Calculated properties

Task: estimate the DFT-r2SCAN result for orthorhombic Zn5Pd4Ca2 (Fmmm).
Answer: absorption cross section per particle volume (C_abs/V) for a small sphere immersed in water, 400 to 700 nm 26 μm²/μm³ and absorption cross section per particle volume (C_abs/V) for a small sphere immersed in water, 700 to 1350 nm 3.9 μm²/μm³

Q: What does DFT-r2SCAN give for orthorhombic Sc4C5 (Pbam)?
A: The Sc 3d PDOS at EF (states/eV/Sc atom) is 0.41 and the C 2p PDOS at EF (states/eV/C atom) is 0.20.

Task: estimate the DFT-HSE06 result for rhombohedral Na2PbB2O6 (R-3).
Answer: calculated band-gap energy 3.2 eV

Q: What does DFT-r2SCAN give for trigonal Nd2ONCl (P3m1)?
A: The average electron effective mass is 0.50 mₑ.